First-principles data

Within LDA, a B<sub>3</sub>AlP<sub>2</sub>As<sub>2</sub>(010) slab (Cm, monoclinic) (3.4 Å thick) is found to have a calculated VBM–CBM gap of 1.3 eV.